formula & system & functional & remark & desorption energy [eV] \\
\hline
H-covered InN(000-1) & reaction H* → H(g) (desorption of a radical) at a surface N atom, H on three top atoms in four, 1.30 nm² cell & RPBE//r2SCAN+rVV10 & not checked against measurements & 4.53 \\